At the r²SCAN+rVV10 level, ThP2S6 (P42/m) shows a mass density of 3.43 g cm⁻³, a formation energy with respect to competing phases of -29 meV/atom and a cohesive energy Ec of 4.53 eV per atom.
At the r²SCAN+rVV10 level, dehydroxylated pyrophyllite (Al2Si4O11) (P-1, #2) shows a mass density of 2.62 g cm⁻³, a formation energy with respect to competing phases of 55 meV/atom and a cohesive energy Ec of 6.52 eV per atom.
According to GGA-PBE, NaVN2 (P41212) has a mass density of 3.00 g cm⁻³ and a cohesive energy Ec of 4.99 eV per atom.
At the r²SCAN level, HgRbCs2F5 (Pmm2, #25) shows a mass density of 5.13 g cm⁻³, a formation energy with respect to competing phases of 28 meV/atom and a cohesive energy Ec of 3.26 eV per atom.
At the r²SCAN+rVV10 level, AgHg4O4Cl (C2/c) shows a mass density of 9.68 g cm⁻³ and a cohesive energy Ec of 2.31 eV per atom.
At the rev-vdW-DF2 level, NaPO2F2 (P-421m, #113) shows a mass density of 2.10 g cm⁻³ and a formation energy with respect to competing phases of 40 meV/atom.
According to GGA-PBE, NiAs-type SnIr (P63/mmc, #194) has a mass density of 12.96 g cm⁻³, a formation energy with respect to competing phases of 0 meV/atom, a cohesive energy Ec of 5.46 eV per atom and a N(EF) of 0.42 per eV per atom.
At the r²SCAN level, Ti2ThN4 (Pm, #6) shows a mass density of 6.97 g cm⁻³ and a cohesive energy Ec of 6.50 eV per atom.